Computed values

Q: What does r2SCAN with spin–orbit coupling give for holes in YAl$_3$C$_3$ (space group P6$_3$/mmc) (remark: The undoped crystal's own electrons and holes change the coefficient by 10 μV/K or more up to 10¹⁸ per cm³ at 300 K, up to 10¹⁹ at 600 K and up to 10²⁰ at 900 K, and the second set's often at heavier doping and lower temperature too. Those values, of which some even have their sign reversed, hang on the gap, and on giving electrons and holes the same relaxation time. r2SCAN usually makes a gap too narrow. HSE06 gives these bands a gap of 0.60 eV)?
A: The highest power factor over relaxation time (with a coefficient of at least 100 microvolt per K, 300 K) is 4.0 ×10¹⁰ W/(m K² s), the highest power factor over relaxation time (with a coefficient of at least 100 microvolt per K, 600 K) is 12 ×10¹⁰ W/(m K² s) and the highest power factor over relaxation time (with a coefficient of at least 100 microvolt per K, 900 K) is 29 ×10¹⁰ W/(m K² s).

Q: What does r²SCAN give for the 193Ir Mössbauer spectrum of Zr$_2$Cr$_3$Ir (space group Cmcm)?
A: The quadrupole splitting (Ir) is -2.02 mm/s, the field gradient Vzz (Ir) is -11.6 ×10²¹ V/m² and the field gradient's asymmetry (Ir) is 0.90.

Task: estimate the r2SCAN+rVV10 result for a neutral tantalum-site vacancy in Ta$_2$NiS$_5$ (tantalum nickel sulfide) (space group Cmcm) (Ta-rich) (remark: ends as Ni on Ta's site beside a vacancy of Ni).
Answer: formation energy 4.89 eV

Task: estimate the r2SCAN with HSE06 band edges result for interstitial Sn in rutile SnO2 (space group P42/mnm) (remark: further charges may be stable).
Answer: transition level below conduction band (+3/+2) 0.12 eV and transition level above valence band (+2/+1) 2.74 eV

Task: estimate the r2SCAN with HSE06 band edges result for a niobium-for-zirconium substitution in polar orthorhombic zirconium dioxide (in the growth that favours it most).
Answer: formation energy with Fermi level in mid gap -0.68 eV

Q: What does r2SCAN with spin–orbit coupling give for Fe6Zn2C (space group P4/mmm)?
A: The orbital moments (spins along c, Zn) is -0.002 μB and the orbital moments (spins along a, Zn) is -0.002 μB.

Q: What does r2SCAN+rVV10 give for Se$_2$S (space group P1) (at 300 K)?
A: The frequency below which heat is carried (50%) is 30 cm-1 and the frequency below which heat is carried (90%) is 122 cm-1.

Task: estimate the r²SCAN result for Bi3OsO8 (space group P-1).
Answer: field gradient Vzz (Os) 16.3 ×10²¹ V/m², field gradient's asymmetry (Os) 0.29, quadrupole coupling size (Os) 338 MHz and highest NQR line (Os) 171 MHz